First-principles data

r²SCAN + SOC run on pyrophyllite dehydroxylate (Al2Si4O11), holes (remark: The holes are so heavy that they may hop rather than move in bands, which the calculation assumes) finished: Seebeck coefficient at 900 K and a carrier concentration of 1e+18 cm⁻³ = 760 μV K⁻¹, Seebeck coefficient at 900 K and a carrier concentration of 1e+19 cm⁻³ = 562 μV K⁻¹, Seebeck coefficient at 900 K and a carrier concentration of 1e+20 cm⁻³ = 362 μV K⁻¹, Seebeck coefficient at 900 K and a carrier concentration of 1e+21 cm⁻³ = 157 μV K⁻¹
r²SCAN + SOC run on post-aragonite BaCO3, holes finished: Seebeck coefficient at 900 K and a carrier concentration of 1e+18 cm⁻³ = 808 μV K⁻¹, Seebeck coefficient at 900 K and a carrier concentration of 1e+19 cm⁻³ = 610 μV K⁻¹, Seebeck coefficient at 900 K and a carrier concentration of 1e+20 cm⁻³ = 412 μV K⁻¹, Seebeck coefficient at 900 K and a carrier concentration of 1e+21 cm⁻³ = 219 μV K⁻¹
r²SCAN + SOC run on orthorhombic ordered Ga0.5Al0.5N (Pmc2_1), holes finished: Seebeck coefficient at 900 K and a carrier concentration of 1e+18 cm⁻³ = 802 μV K⁻¹, Seebeck coefficient at 900 K and a carrier concentration of 1e+19 cm⁻³ = 604 μV K⁻¹, Seebeck coefficient at 900 K and a carrier concentration of 1e+20 cm⁻³ = 407 μV K⁻¹, Seebeck coefficient at 900 K and a carrier concentration of 1e+21 cm⁻³ = 216 μV K⁻¹
r²SCAN + SOC run on orthorhombic Bi2MoO6 (Cmce), conduction electrons (remark: The undoped crystal's own electrons and holes change the coefficient by 10 μV/K or more up to 10¹⁹ per cm³ at 600 K and up to 10¹⁹ at 900 K, and the second set's often at heavier doping and lower temperature too. Those values hang on the gap, and on giving electrons and holes the same relaxation time. r2SCAN usually makes a gap too narrow. HSE06 gives these bands a gap of 1.02 eV) finished: Seebeck coefficient at 900 K and a carrier concentration of 1e+18 cm⁻³ = -207 μV K⁻¹, Seebeck coefficient at 900 K and a carrier concentration of 1e+19 cm⁻³ = -222 μV K⁻¹, Seebeck coefficient at 900 K and a carrier concentration of 1e+20 cm⁻³ = -167 μV K⁻¹
r²SCAN + SOC run on tetragonal YCuOS (P4/nmm), conduction electrons finished: Seebeck coefficient at 900 K and a carrier concentration of 1e+18 cm⁻³ = -532 μV K⁻¹, Seebeck coefficient at 900 K and a carrier concentration of 1e+19 cm⁻³ = -336 μV K⁻¹, Seebeck coefficient at 900 K and a carrier concentration of 1e+20 cm⁻³ = -162 μV K⁻¹, Seebeck coefficient at 900 K and a carrier concentration of 1e+21 cm⁻³ = -80 μV K⁻¹
HSE06 + SOC run on cubic ReTeS (F-43m), conduction electrons finished: Seebeck coefficient at 900 K and a carrier concentration of 1e+18 cm⁻³ = 212 μV K⁻¹, Seebeck coefficient at 900 K and a carrier concentration of 1e+19 cm⁻³ = 99 μV K⁻¹, Seebeck coefficient at 900 K and a carrier concentration of 1e+20 cm⁻³ = -278 μV K⁻¹, Seebeck coefficient at 900 K and a carrier concentration of 1e+21 cm⁻³ = -157 μV K⁻¹
r²SCAN + SOC run on orthorhombic Ba2LaSnS5 (Cmc2_1), holes (remark: The undoped crystal's own electrons and holes change the coefficient by 10 μV/K or more up to 10²¹ per cm³ at 300 K, up to 10²¹ at 600 K and up to 10²¹ at 900 K, and the second set's often at heavier doping and lower temperature too. Those values, of which some even have their sign reversed, hang on the overlap, and on giving electrons and holes the same relaxation time. r2SCAN can close a real gap. HSE06 gives these bands no gap) finished: Seebeck coefficient at 900 K and a carrier concentration of 1e+18 cm⁻³ = 6 μV K⁻¹, Seebeck coefficient at 900 K and a carrier concentration of 1e+19 cm⁻³ = 5 μV K⁻¹, Seebeck coefficient at 900 K and a carrier concentration of 1e+20 cm⁻³ = 4 μV K⁻¹, Seebeck coefficient at 900 K and a carrier concentration of 1e+21 cm⁻³ = -6 μV K⁻¹
HSE06 + SOC run on tetragonal AgCuCdSiSe4 (I-4), holes finished: Seebeck coefficient at 900 K and a carrier concentration of 1e+18 cm⁻³ = 740 μV K⁻¹, Seebeck coefficient at 900 K and a carrier concentration of 1e+19 cm⁻³ = 543 μV K⁻¹, Seebeck coefficient at 900 K and a carrier concentration of 1e+20 cm⁻³ = 349 μV K⁻¹, Seebeck coefficient at 900 K and a carrier concentration of 1e+21 cm⁻³ = 177 μV K⁻¹
r²SCAN + SOC run on tetragonal Al2GeTe4 (I-4), conduction electrons (remark: The undoped crystal's own electrons and holes change the coefficient by 10 μV/K or more up to 10¹⁸ per cm³ at 600 K and up to 10¹⁹ at 900 K, and the second set's often at heavier doping and lower temperature too. Those values hang on the gap, and on giving electrons and holes the same relaxation time. r2SCAN usually makes a gap too narrow. HSE06 gives these bands a gap of 0.88 eV) finished: Seebeck coefficient at 900 K and a carrier concentration of 1e+18 cm⁻³ = -2 μV K⁻¹, Seebeck coefficient at 900 K and a carrier concentration of 1e+19 cm⁻³ = -301 μV K⁻¹, Seebeck coefficient at 900 K and a carrier concentration of 1e+20 cm⁻³ = -256 μV K⁻¹, Seebeck coefficient at 900 K and a carrier concentration of 1e+21 cm⁻³ = -107 μV K⁻¹
r²SCAN + SOC run on monoclinic ordered Ga0.125Al0.875N (Cm), holes finished: Seebeck coefficient at 900 K and a carrier concentration of 1e+18 cm⁻³ = 762 μV K⁻¹, Seebeck coefficient at 900 K and a carrier concentration of 1e+19 cm⁻³ = 564 μV K⁻¹, Seebeck coefficient at 900 K and a carrier concentration of 1e+20 cm⁻³ = 369 μV K⁻¹, Seebeck coefficient at 900 K and a carrier concentration of 1e+21 cm⁻³ = 200 μV K⁻¹
HSE06 + SOC run on orthorhombic SrAlB3O7 (Cmme), conduction electrons finished: Seebeck coefficient at 900 K and a carrier concentration of 1e+18 cm⁻³ = -609 μV K⁻¹, Seebeck coefficient at 900 K and a carrier concentration of 1e+19 cm⁻³ = -411 μV K⁻¹, Seebeck coefficient at 900 K and a carrier concentration of 1e+20 cm⁻³ = -223 μV K⁻¹, Seebeck coefficient at 900 K and a carrier concentration of 1e+21 cm⁻³ = -84 μV K⁻¹
HSE06 + SOC run on UO2(OH)2 (Cmce), holes finished: Seebeck coefficient at 900 K and a carrier concentration of 1e+18 cm⁻³ = 749 μV K⁻¹, Seebeck coefficient at 900 K and a carrier concentration of 1e+19 cm⁻³ = 551 μV K⁻¹, Seebeck coefficient at 900 K and a carrier concentration of 1e+20 cm⁻³ = 356 μV K⁻¹, Seebeck coefficient at 900 K and a carrier concentration of 1e+21 cm⁻³ = 181 μV K⁻¹
HSE06 + SOC run on rhombohedral BiScSe3 (R3m), holes finished: Seebeck coefficient at 900 K and a carrier concentration of 1e+18 cm⁻³ = 296 μV K⁻¹, Seebeck coefficient at 900 K and a carrier concentration of 1e+19 cm⁻³ = 355 μV K⁻¹, Seebeck coefficient at 900 K and a carrier concentration of 1e+20 cm⁻³ = 186 μV K⁻¹, Seebeck coefficient at 900 K and a carrier concentration of 1e+21 cm⁻³ = 61 μV K⁻¹
r²SCAN + SOC run on rhombohedral CaUO4, holes finished: Seebeck coefficient at 900 K and a carrier concentration of 1e+18 cm⁻³ = 895 μV K⁻¹, Seebeck coefficient at 900 K and a carrier concentration of 1e+19 cm⁻³ = 697 μV K⁻¹, Seebeck coefficient at 900 K and a carrier concentration of 1e+20 cm⁻³ = 499 μV K⁻¹, Seebeck coefficient at 900 K and a carrier concentration of 1e+21 cm⁻³ = 301 μV K⁻¹
r²SCAN + SOC run on Ag6CrSiO8 (I41/amd), electrons (remark: The undoped crystal's own electrons and holes change the coefficient by 10 μV/K or more up to 10²⁰ per cm³ at 300 K, up to 10²⁰ at 600 K and up to 10²⁰ at 900 K, and the second set's often at heavier doping and lower temperature too. Those values hang on the gap, and on giving electrons and holes the same relaxation time. r2SCAN can close a real gap. HSE06 gives these bands a gap of 0.68 eV) finished: Seebeck coefficient at 900 K and a carrier concentration of 1e+18 cm⁻³ = -65 μV K⁻¹, Seebeck coefficient at 900 K and a carrier concentration of 1e+19 cm⁻³ = -66 μV K⁻¹, Seebeck coefficient at 900 K and a carrier concentration of 1e+20 cm⁻³ = -81 μV K⁻¹, Seebeck coefficient at 900 K and a carrier concentration of 1e+21 cm⁻³ = -52 μV K⁻¹
r²SCAN + SOC run on Ba2Ca2P2S (I4/mmm), electrons (remark: The undoped crystal's own electrons and holes change the coefficient by 10 μV/K or more up to 10¹⁸ per cm³ at 900 K, and the second set's often at heavier doping and lower temperature too. Those values hang on the gap, and on giving electrons and holes the same relaxation time. r2SCAN usually makes a gap too narrow. HSE06 gives these bands a gap of 1.13 eV) finished: Seebeck coefficient at 900 K and a carrier concentration of 1e+18 cm⁻³ = -366 μV K⁻¹, Seebeck coefficient at 900 K and a carrier concentration of 1e+19 cm⁻³ = -346 μV K⁻¹, Seebeck coefficient at 900 K and a carrier concentration of 1e+20 cm⁻³ = -170 μV K⁻¹